First-principles data

Compound; Space group; System; measured; Method; Remark; Calculated band gap [eV]
InMnI3; #12; -; -; HSE12; not the ground state; 3.21
(010) Ti5WGe2Si2 surface; #65; 4.4 Å film; -; HISS; -; 0.00
(001) CuSn2 surface; #62; 11.7 Å film; -; hybrid DFT (HSE06); -; 0.00
Pd4Te; #114; -; -; PBEsol+DMFT; -; 0.00
(110) beta-cobalt pyrophosphate surface; -; 15.0 Å film; -; HSE12; -; 5.52
(100) CoPt3 surface; #139; 3.8 Å film; -; PBEsol+DMFT; -; 0.00
CsVCl6; #216; -; -; DFT (PBEsol); -; 0.91
(0001) Rh2In3 surface; #164; 5.5 Å film; -; hybrid DFT (HSE06); -; 0.00
Ag2Zn8Ga; #12; -; -; HISS; -; 0.00
Hf2Zr2CN; Cmmm; (100) surface, 11.3 Å film; -; DFT (PBEsol); -; 0.00
(100) MgAg2Cu surface; #139; 6.0 Å film; -; TM; -; 0.00
(100) NaLiTe surface; #129; 9.0 Å film; -; hybrid DFT (HSE06); -; 2.77
(110) Ti2Rh surface; #139; 8.6 Å film; bulk Ti2Rh (phase not stated): band gap 0 eV (a metal, no gap); HISS; -; 0.00
(110) Sc4ZrCu5 surface; #123; 9.0 Å film; -; DFT (PBEsol); -; 0.00
BeHgS2; Pna21; (100) surface, 12.8 Å film; -; DFT (PBEsol); -; 1.74
(010) AgCdAlTe3 surface; #8; 11.1 Å film; -; DFT (r2SCAN); -; 1.81
Y2C electride; R-3m; -; band gap 0 eV (metallic, no gap); SG4; -; 0.00
Pd5Al2; C2/c; (001) surface, 10.7 Å film; -; hybrid DFT (HSE06); -; 0.00
Ag4CuAl3; P2/m; (110) surface, 4.9 Å film; -; DFT (LDA); -; 0.00
Nb3W; #166; -; -; r2SCAN+SOC; -; 0.00
ordered In0.1Ga0.1Al0.8P0.8Sb0.2; #5; -; -; M08-SO; -; 2.67
strontium nitride fluoride (Sr2NF); -; film, in (001) orientation,, about 13 Å thick; -; HISS+SOC; -; 1.93
(11-20) AgCuAl4 surface; #156; 7.1 Å film; -; r2SCAN+rVV10; -; 0.00
ScHfP2; R-3m; (10-10) surface, 4.2 Å film; -; hybrid DFT (HSE06); -; 0.00
Y3PtIn3Sn2; #189; -; -; hybrid DFT (HSE06); -; 0.00
TaW2Mo8; C2/m; (001) surface, 17.8 Å film; -; hybrid DFT (HSE06); -; 0.00
(10-10) YSc3Ni4 surface; #166; 5.1 Å film; -; DFT (r2SCAN); -; 0.00
(100) BaInGa2Ge surface; #5; 4.8 Å film; -; HISS+SOC; -; 0.00
(100) ordered Mg0.75Zn0.25O surface; #129; 6.0 Å film; -; DFT (r2SCAN); -; 1.74
La2AuP2O; C2/m; (110) surface, 4.0 Å film; -; hybrid DFT (HSE06); -; 2.03
(100) V3PtN surface; #12; 4.4 Å film; -; HSE03; -; 0.00
ScSiSe3; R-3; sheet, 1 layer; -; r2SCAN+D3(BJ); -; 1.63